formula, space group, functional, result
As₆BInSc₄, P3m1, PET-OMat-S (machine-learned potential), lowest optical phonon at the zone centre (negative if imaginary) -95.07 cm⁻¹
B₂C₂CoSc₃, Imm2, GGA-PBEsol, longest distance from Co to its first shell of neighbours 2.079 Å